DFT results

Calculations on O4PaRbV in Imma with r2SCAN+U yield a DOS effective mass m_d* of the conduction band of 11 mₑ, an effective density of states in the conduction band at room temperature of 9.6e+20 cm^-3, a splitting between the lowest CB and the next like-spin CB of 0.00 eV, a hole effective mass m_h* of 12 mₑ, a hole density-of-states effective mass of 12 mₑ and a valence band effective density of states N_v at room temperature of 1.1e+21 cm^-3.

With r2SCAN+rVV10, we obtain for Tb6RhBr10 in P-1 a shear modulus of 13.3 GPa, a Young's modulus of 33.4 GPa, a Poisson's ratio ν of 0.25, a theoretical density of 5.88 g cm⁻³, a hydrostatic bulk modulus of 21.6 GPa and a universal anisotropy factor A_U of 1.2.